First-principles data

| crystal | space group | case | method | result |
|---|---|---|---|---|
| zirconium aluminum carbide Zr3Al3C5 | P63/mmc, hexagonal | -3% biaxial strain in the (10-10) plane | PET-OMat-S (machine-learned potential) | energy relative to the unstrained cell 30.07 meV/atom; mean in-plane stress, positive in tension -13.70 GPa |
| InAlPAs | Pmm2, orthorhombic | -1.5% biaxial strain in the (001) plane | GGA-PBEsol | energy relative to the unstrained cell 3.418 meV/atom; mean in-plane stress, positive in tension -1.533 GPa |
| rock-salt MgS | Fm-3m | -1.5% uniaxial strain along [001] | SevenNet-l3i5 (machine-learned potential) | energy relative to the unstrained cell 1.282 meV/atom; uniaxial stress, positive in tension -1.563 GPa |
| gallium aluminum nitride GaAlN2 | P3m1, trigonal | -0.5% biaxial strain in the (0001) plane | GGA-PBEsol | energy relative to the unstrained cell 0.817 meV/atom; mean in-plane stress, positive in tension -2.272 GPa |
| calcium lead titanium oxide CaPbTi2O6 | P4mm, tetragonal | +2.4% uniaxial strain along [110], other dimensions held | LDA | energy relative to the unstrained cell 6.467 meV/atom; uniaxial stress, positive in tension 7.280 GPa |
| Zn2SSe | P-4m2, tetragonal | +1.2% uniaxial strain along [001] | PET-OMat-S (machine-learned potential) | energy relative to the unstrained cell 0.499 meV/atom; uniaxial stress, positive in tension 0.623 GPa |
| germanium(II) sulfide (GeS) | - | 2D sheet, +1.5% uniaxial strain along a shortest lattice vector | GGA-PBE | energy relative to the unstrained cell 0.468 meV/atom; uniaxial stress, positive in tension 0.229 N/m |
| TiBr4 | C2/c | +2.4% biaxial strain in the (001) plane, other dimensions held | r2SCAN+D3(BJ) | energy relative to the unstrained cell 1.807 meV/atom; mean in-plane stress, positive in tension 0.514 GPa |
| AlOCl | Pmmn | +2% uniaxial strain along [100], other dimensions held | PBE+D3(BJ) | energy relative to the unstrained cell 3.422 meV/atom; uniaxial stress, positive in tension 3.842 GPa |
| iron monoselenide (FeSe) | - | 2D sheet, -2% biaxial strain in its plane | PET-OMAD-S (machine-learned potential) | energy relative to the unstrained cell 8.951 meV/atom; mean in-plane stress, positive in tension -2.313 N/m |
| tungsten molybdenum sulfide WMoS4 | - | 2D sheet, +3% uniaxial strain in its plane, at right angles to a shortest lattice vector, other dimensions held | GFN1-xTB (tight binding) | energy relative to the unstrained cell 7.866 meV/atom; uniaxial stress, positive in tension 2.673 N/m |
| Pb3CdTe4 | Imma | -1.6% biaxial strain in the (100) plane | GFN1-xTB (tight binding) | energy relative to the unstrained cell 11.14 meV/atom; mean in-plane stress, positive in tension -4.017 GPa |